{"formula": "OH-terminated amorphous SiO2 (4.1 OH nm⁻²)", "case": "HfCl4 adsorbed on a full inhibitor layer of 1,3-dimethylimidazol-2-ylidene (bound by IMe + H* → C5H9N2*; 0.7 per nm²), 1.45 nm² surface unit cell", "xc": "ωB97M-V//r2SCAN+rVV10", "remark": "not checked against measurements; includes a rearrangement of the surface; one patch of a glass that a learned potential made; the slab has a lower form", "energy change on adsorption of the intact molecule (negative if bound) [eV]": -2.52}